Computed values

HfZr₃Sb₄ (space group R3) by r²SCAN (remark: metallic, and in good metals electrons carry most of the heat) => bulk over shear modulus 1.83, longitudinal sound speed 4.74 km/s, transverse sound speed 2.67 km/s, mean sound speed 2.97 km/s, Debye temperature 312 K, minimum lattice thermal conductivity 0.70 W/(m K)